Calculated properties

PBEsol predicts that PbSi in P6₃mc (remark: doubtful: it includes the strain energy of another functional's geometry) has an E_form of 0.48 eV per atom.

PBE0@PBE predicts that ZnCdSn₂O₆ in R3 has a calculated band gap of 3.60 eV.